First-principles data

| crystal | system | theory | result |
|---|---|---|---|
| intermediate in the aqueous cleavage of the Si-Si bond of SiH(OH)-SiH2 in the ring SiH(OH)(SiH2)3 (a cluster model of amorphous silicon) by water | 3 further explicit waters, in pure water, direct path with no adduct; at this point: with the bond broken and a new group on the center | ωB97M-V/SMD//B3LYP-D4 | intrinsic atomic orbital charge on the central Si 1.20 e; intrinsic atomic orbital charge on the leaving Si -0.31 e |
| second intermediate in the aqueous cleavage of the Si-Si bond of SiF3-Si(SiH3)3 (a cluster model of silicon) by water | 3 further explicit waters, in pure water, associative path; at this point: with the bond broken and a new group on the center | ωB97M-V/SMD//B3LYP-D4 | intrinsic atomic orbital charge on the central Si 2.13 e; intrinsic atomic orbital charge on the leaving Si -0.56 e; Si-O Wiberg bond order (new bond) 0.83 |
| intermediate in the aqueous cleavage of the Si-Si bond of Si(GeH3)(SiH3)(OH)-SiH3 (a cluster model of SiGe) by water | 3 further explicit waters, in pure water, direct path with no adduct; at this point: with the bond broken and a new group on the center | ωB97M-V/SMD//B3LYP-D4 | intrinsic atomic orbital charge on the central Si 1.09 e; intrinsic atomic orbital charge on the leaving Si -0.21 e |
| second intermediate in the cleavage of the Si–Ge bond of the SiGe cluster model Si(GeH3)(OH)2-GeH3 by HF2⁻ in aqueous solution | 3 further explicit waters, etchant at 1 mol/L, associative path; at this point: with the bond broken and a new group on the center | ωB97M-V/SMD//B3LYP-D4 | intrinsic atomic orbital charge on the central Si 1.62 e; intrinsic atomic orbital charge on the leaving Ge -0.37 e; Si-F Wiberg bond order (new bond) 0.60 |
| third transition state in the aqueous cleavage of the Si-Si bond of Si(SiH3)(OH)F-SiH3 (a cluster model of silicon) by F⁻ | 3 further explicit waters, etchant at 1 mol/L, associative path; at this point: 2 H transfers | ωB97M-V/SMD//B3LYP-D4 | intrinsic atomic orbital charge on the central Si 1.63 e; intrinsic atomic orbital charge on the leaving Si -0.02 e |
| second transition state in the aqueous cleavage of the Si-Si bond of SiH2(OH)-SiH(SiH3)2 (a cluster model of silicon) by water | 3 further explicit waters, in pure water, direct path with no adduct; at this point: H transfer | ωB97M-V/SMD//B3LYP-D4 | intrinsic atomic orbital charge on the central Si 1.38 e; intrinsic atomic orbital charge on the leaving Si -0.29 e |
| fourth transition state in the aqueous cleavage of the Si-Si bond of Si(OH)3-SiH3 (a cluster model of silicon) by water | 2 further explicit waters, in pure water, associative path; at this point: H transfer | ωB97M-V/SMD//B3LYP-D4 | intrinsic atomic orbital charge on the central Si 1.95 e; intrinsic atomic orbital charge on the leaving Si -0.07 e |
| second intermediate in the aqueous cleavage of the Si-H bond of Si(SiH3)(CH3)(OH)-H (a cluster model of silicon with carbon) by F⁻ | 3 further explicit waters, etchant at 1 mol/L, associative path; at this point: with the bond broken and a new group on the center | ωB97M-V/SMD//B3LYP-D4 | intrinsic atomic orbital charge on the central Si 1.46 e; intrinsic atomic orbital charge on the leaving H -0.51 e; Si-F Wiberg bond order (new bond) 0.57 |
| fourth transition state in the aqueous cleavage of the Si-Ge bond of SiHF2-GeH3 (a cluster model of SiGe) by F⁻ | 3 further explicit waters, etchant at 1 mol/L, associative path; at this point: 2 H transfers | ωB97M-V/SMD//B3LYP-D4 | intrinsic atomic orbital charge on the central Si 1.79 e; intrinsic atomic orbital charge on the leaving Ge -0.36 e |
| third transition state in the aqueous cleavage of the Si-Si bond of Si(OH)3-SiH3 (a cluster model of silicon) by water | 3 further explicit waters, in pure water, associative path; at this point: 3 H transfers | ωB97M-V/SMD//B3LYP-D4 | intrinsic atomic orbital charge on the central Si 1.94 e; intrinsic atomic orbital charge on the leaving Si -0.07 e |
| intermediate in the aqueous cleavage of the Si-Ge bond of SiH2(OH)-Ge(GeH3)3 (a cluster model of SiGe) by water | 3 further explicit waters, in pure water, direct path with no adduct; at this point: with the bond broken and a new group on the center | ωB97M-V/SMD//B3LYP-D4 | intrinsic atomic orbital charge on the central Si 1.38 e; intrinsic atomic orbital charge on the leaving Ge -0.41 e |
| second intermediate in the aqueous cleavage of the Si-Si bond of Si(GeH3)2(OH)-SiH3 (a cluster model of SiGe) by F⁻ | 3 further explicit waters, etchant at 1 mol/L, associative path; at this point: with the bond broken and a new group on the center | ωB97M-V/SMD//B3LYP-D4 | intrinsic atomic orbital charge on the central Si 1.16 e; intrinsic atomic orbital charge on the leaving Si -0.24 e; Si-F Wiberg bond order (new bond) 0.59 |
| third transition state in the aqueous cleavage of the Si-C bond of Si(OH)3-C≡CH (a cluster model of a low-k film, as made or after a plasma) by HF2⁻ | 3 further explicit waters, etchant at 1 mol/L, associative path; at this point: 2 H transfers | ωB97M-V/SMD//B3LYP-D4 | intrinsic atomic orbital charge on the central Si 1.99 e; intrinsic atomic orbital charge on the leaving C -0.47 e |
| third transition state in the aqueous cleavage of the Si-Si bond of SiH(OH)2-SiH3 (a cluster model of silicon) by OH⁻ | 3 further explicit waters, etchant at 1 mol/L, associative path; at this point: H transfer | ωB97M-V/SMD//B3LYP-D4 | intrinsic atomic orbital charge on the central Si 1.64 e; intrinsic atomic orbital charge on the leaving Si -0.04 e |
| third transition state in the aqueous cleavage of the Si-Si bond of Si(SiH3)F2-SiH3 (a cluster model of silicon) by OH⁻ | 3 further explicit waters, etchant at 1 mol/L, associative path; at this point: 2 H transfers | ωB97M-V/SMD//B3LYP-D4 | intrinsic atomic orbital charge on the central Si 1.63 e; intrinsic atomic orbital charge on the leaving Si -0.02 e |
| the third transition state in the aqueous cleavage of the Si-Si bond of Si(SiH3)(OH)F-SiH3 (a cluster model of silicon) by OH⁻ | 3 further explicit waters, etchant at 1 mol/L, associative path; at this point: H transfer | ωB97M-V/SMD//B3LYP-D4 | intrinsic atomic orbital charge on the central Si 1.57 e; intrinsic atomic orbital charge on the leaving Si -0.09 e |
| intermediate in the aqueous cleavage of the Si-Si bond of SiH-Si under the dimer of a nine-atom cage cut from Si(100) and capped with H (a cluster model of silicon) by HF | 3 further explicit waters, etchant at 1 mol/L, direct path with no adduct; at this point: with the bond broken and a new group on the center | ωB97M-V/SMD//B3LYP-D4 | intrinsic atomic orbital charge on the central Si 0.74 e; intrinsic atomic orbital charge on the leaving Si -0.26 e; Si-F Wiberg bond order (new bond) 0.59 |
| third transition state in the aqueous cleavage of the Si-H bond of SiH2(SiH3)-H (a cluster model of silicon) by OH⁻ | 3 further explicit waters, etchant at 1 mol/L, associative path; at this point: H transfer | ωB97M-V/SMD//B3LYP-D4 | intrinsic atomic orbital charge on the central Si 0.85 e; intrinsic atomic orbital charge on the leaving H -0.45 e |
| second intermediate in the aqueous cleavage of the Si-Si bond of SiH2(OH)-Si(OH)3 (a cluster model of silicon) by F⁻ | 3 further explicit waters, etchant at 1 mol/L, associative path; at this point: with the bond broken and a new group on the center | ωB97M-V/SMD//B3LYP-D4 | intrinsic atomic orbital charge on the central Si 1.44 e; intrinsic atomic orbital charge on the leaving Si 0.79 e; Si-F Wiberg bond order (new bond) 0.58 |
| the intermediate in the aqueous cleavage of the Si-Si bond of Si(OH)-Si at a corner of a ten-atom cage cut from silicon and capped with H, as on a (111) face (a cluster model of silicon) by OH⁻ | 3 further explicit waters, etchant at 1 mol/L, direct path with no adduct; at this point: with the bond broken and a new group on the center | ωB97M-V/SMD//B3LYP-D4 | intrinsic atomic orbital charge on the central Si 1.11 e; intrinsic atomic orbital charge on the leaving Si -0.31 e |
| third intermediate in the aqueous cleavage of the Si-Sn bond of SiF3-SnH3 (a cluster model of SiGeSn) by OH⁻ | 3 further explicit waters, etchant at 1 mol/L, associative path; at this point: with the bond broken and a new group on the center | ωB97M-V/SMD//B3LYP-D4 | intrinsic atomic orbital charge on the central Si 2.03 e; intrinsic atomic orbital charge on the leaving Sn -0.09 e |
| the intermediate in the aqueous cleavage of the Si-Ge bond of Si(GeH3)(OH)2-GeH3 (a cluster model of SiGe) by water (helped by F⁻) | 3 further explicit waters, etchant at 1 mol/L, direct path with no adduct; at this point: with the bond broken and a new group on the center | ωB97M-V/SMD//B3LYP-D4 | intrinsic atomic orbital charge on the central Si 1.55 e; intrinsic atomic orbital charge on the leaving Ge -0.34 e |
| the intermediate in the aqueous cleavage of the Si-Ge bond of Si(GeH3)(OH)2-GeH3 (a cluster model of SiGe) by acid hydrolysis with H3O⁺ | 3 further explicit waters, etchant at 1 mol/L, direct path with no adduct; at this point: with the bond broken and a new group on the center | ωB97M-V/SMD//B3LYP-D4 | intrinsic atomic orbital charge on the central Si 1.57 e; intrinsic atomic orbital charge on the leaving Ge -0.32 e |
| second intermediate in the aqueous cleavage of the Si-Si bond of Si(OH)3-SiH3 (a cluster model of silicon) by water | 1 further explicit water, in pure water, associative path; at this point: with the bond broken and a new group on the center | ωB97M-V/SMD//B3LYP-D4 | intrinsic atomic orbital charge on the central Si 1.96 e; intrinsic atomic orbital charge on the leaving Si -0.22 e |